Simulation summary

r²SCAN on HSE06 geometries gives a Zr self-interstitial (Zr_i) in monoclinic ZrO2 (charge -1, spin 1/2, about C1 symmetry, nucleus: O with 4 Zr at 2.10 to 2.30 Å, 2.21 Å from the atom with the most spin) (remark: in a test radical the isotropic part was over 25% off the all-electron value) an isotropic ¹⁷O HFCC of -14.9 MHz and an anisotropic part b of the ¹⁷O hyperfine interaction (A∥ = a_iso + 2b) of -3.92 MHz.
CCSD(T)//ωB97X-D3(BJ) gives the gas-phase dissociative electron attachment e⁻ + MoF2(NH2) → MoF(NH2)⁻ + F (remark: not checked against measurements; a ground state's spin is unsure) a thermochemical onset at 0 K of 4.63 eV.
r2SCAN meta-GGA predicts that InP (F-43m) with C on 3.7% of the In sites (7.3×10²⁰ cm⁻³) (periodic array of neutral dopants, at the undoped r2SCAN+rVV10 lattice, site symmetry 3m, no spin-orbit coupling) (remark: not checked against measurements; another form is close in energy, and other methods may prefer it) has a M_tot per dopant of 1 μB, a local magnetization on C of 0.33 μB and a spin magnetic moment on the atoms coordinating C of 0.02 μB.
B2GP-PLYP-D3(BJ)//ωB97X-D3(BJ) predicts that gaseous AsEt (name: ethylarsenic) has an adiabatic ionization energy of 8.41 eV.
a collision-limit estimate on ωB97M(2)//PBE0-D3(BJ) predicts that the gas-phase reaction IrF3 → IrF2 + F (remark: not checked against measurements) has an upper-limit estimate of log10(k_∞ / s⁻¹) at T = 200 °C of -17.6, an upper-limit estimate of log10(k_∞ / s⁻¹) at T = 300 °C of -11.8 and an upper-limit estimate of log10(k_∞ / s⁻¹) at T = 400 °C of -7.7.
PBE0-D3(BJ) gives the gas-phase reaction BaEt2 → BaEt + Et (remark: not checked against measurements) a bond dissociation enthalpy, ΔH_298 of 173.0 kJ mol⁻¹ and a reaction entropy ΔS_r (298 K, 1 bar) of 174 J/(mol K).
r2SCAN meta-GGA predicts that N on O's site in amorphous InGaZnO4 of low density (5.53 g/cm³) (at an O site originally bonded to Zn at 1.84 Å, Zn at 1.87 Å, In at 2.11 Å) (remark: a learned potential made the glass; not checked against measurements, and a related check on crystals missed; one site in one model; may include the glass's own relaxation) has a (+1/−1) transition level above the valence band of 1.01 eV.
rev-vdW-DF2 on r²SCAN+rVV10 geometries predicts that an Zr adatom on suspended graphene with a V_4 vacancy (a C atom plus its three nearest neighbours) (remark: not checked against measurements; leaving the opening costs more) has an E_b for penetration through the sheet, from the landing site of 0.25 eV.
r²SCAN-D4/SMD//B3LYP-D4 gives the HF + SiF2(OH)(SiH3) reaction yielding SiF3(OH) + SiH4 in water (1 M in pure H2O, no dissociation, no explicit solvent waters) (remark: checked against only a few measurements; the continuum hydrates HF too weakly) a ΔG_rxn at 25 °C of -144.9 kJ mol⁻¹.
GGA-PBEsol gives a Pt-on-Cu substitution (Pt_Cu) in θ-CuAl2 (space group I4/mcm) (remark: not checked against measurements) a change in defect formation energy at -1.5% volumetric strain under hydrostatic deformation of 57 meV, a change in defect formation energy at +1.5% volumetric strain under hydrostatic deformation of -52 meV, a ΔE_f at -2% biaxial strain in the (001) plane of 76 meV, a ΔE_f at +2% biaxial strain in the (001) plane of -54 meV, a formation energy change ΔE_form (uniaxial stress ∥ [100], -1% strain) of 11 meV and a formation energy change ΔE_form (uniaxial stress ∥ [100], +1% strain) of -10 meV.
r²SCAN + Boltzmann transport with a constant relaxation time predicts that Ni3 Si1 (space group Pm-3m) (geometry optimized at the r²SCAN level) (remark: this method missed its lab check on Hall coefficients for a constant mean free path; the mean Hall coefficient's sign depends on the scattering that is assumed) has a 295 K ordinary Hall coeff. (low field, − for electrons, + for holes) of -7.27 ×10⁻¹⁰ m³/C.
HSE06 on r²SCAN geometries gives an O atom (bonded to 1 In and 3 Zn; 3.36 Å from the defect) at an O vacancy (charge 0; the missing O was bonded to 2 In, 1 Ga and 1 Zn; nearest metals Ga at 1.6 Å, In at 1.8 Å, Zn at 2.3 Å, In at 2.7 Å and In at 3.5 Å) in a-InGaZnO (In:Ga:Zn = 5:1:6) (remark: such values missed their lab check; a learned potential made the glass) a ¹⁷O quadrupole coupling constant (C_Q) of 3.83 MHz.